Computed values

Sc substituting for Ti (site 2 of 3) in Ti4Pt4Ge3Si [Amm2] (1 in 8) was studied in PW91 (remark: doubtful: it includes the strain energy of another functional's geometry), where its substitution energy equals -0.2 eV.

The (010) surface of SnS [Pnma] (8.1 Å film) was studied in SCAN (remark: doubtful: it includes the strain energy of another functional's geometry), where its surface energy equals 0.4 J/m^2.

Within LDA, a (11-20)-oriented TaPbS2 surface [No. 194] (film thickness 6.6 Å) is found to have an average nearest-neighbor distance of 2.485 Å, a film thickness measured between the outermost atomic centers of 4.960 Å and a shortest interatomic distance of 2.327 Å.

ordered Zn0.5Cd0.5S [No. 115] was studied in PBE, where its crystal density equals 4.371 g/cm^3, its average nearest-neighbor distance equals 2.422 Å, its mean bond length at the Zn site for 4-fold coordination equals 2.380 Å and its mean bond length at the Cd site for 4-fold coordination equals 2.551 Å.